First-principles data

When Ba3Sc2TeO9 in P63mc, #186 is calculated with r2SCAN, the maximum phonon wavenumber is 804 cm^-1, the highest zone-center longitudinal optical phonon frequency is 804 cm^-1, the DOS-weighted average phonon frequency ω_av is 311 cm^-1, the first-moment Debye temperature is 596 K, the largest gap in the vibrational density of states (VDOS) is 30 cm^-1 and the zero-point energy is 57.8 meV atom⁻¹.
When BiCuW2O8 in P-1, #2 is calculated with r2SCAN, the max. polar LO freq. is 889 cm^-1.